First-principles data

- interstitial O in amorphous InGaZnO4, at a site where it rests at charge 0 as a peroxide ion, with O bonded to Ga at 1.91 Å, Ga at 2.08 Å, and O bonded to Zn at 2.00 Å, In at 2.17 Å, Fermi level at the conduction band minimum, against ½O2: DFT (r2SCAN) (remark: a learned potential made the glass; not checked against measurements, and a related check on crystals missed; a single hole may be bound too weakly; one site in one model; a lower form of another sort isn't counted) formation energy (charge -1) 0.42 eV
- α-cristobalite SiO2(101) surface with 4.9 single silanol groups per nm², band of the antisymmetric deformation of SiH3 bonded to O (2 modes per cell) at the reacting site after the step Hf-O-H* + SiH3(NiPr2) → Hf-O-SiH3* + HNiPr2 (earlier: HfCl4 binds at O-H and loses Cl as HCl, then H2O replaces the grafted group's Cl with OH, releasing HCl (three times)), 1.6 nm² per periodic cell: DFT (PBEsol) (remark: not checked against measurements; the product may have lower forms) infrared intensity (per cell, field normal to the surface) 8.7 km/mol